Simulation summary

ωB97M-V//ωB97X-D3(BJ) run on gaseous GeMe3(OiPr), name: isopropoxytrimethylgermane finished: O 2p share of the orbital emptied by vertical ionization = 61 %, C 2p share of the orbital emptied by vertical ionization = 30 %, root-mean-square radius of the orbital emptied by vertical ionization = 1.8 Å
ωB97M-V//ωB97X-D3(BJ) run on gaseous InO, name: indium monoxide finished: O 2p share of the orbital emptied by vertical ionization = 49 %, In 5s share of the orbital emptied by vertical ionization = 37 %, In 5p share of the orbital emptied by vertical ionization = 10 %, root-mean-square radius of the orbital emptied by vertical ionization = 1.9 Å